Computed values

Si [Fd-3m, #227], ordered substitutional alloy with B occupying 1/16 of the Si sites, Si$_{15}$B (F-43m), uncharged cell, pure shear stress on (111) along [11-2], other stresses zero by DFT-r2SCAN → volume change (at 1.4% shear strain) 0.0 %, volume change (at 3.5% shear strain) 0.0 %, volume change (at 7% shear strain) -0.1 %, volume change (at 10.5% shear strain) -0.3 %, volume change (at 14% shear strain) -0.5 %, volume change (at 17.5% shear strain) -0.8 %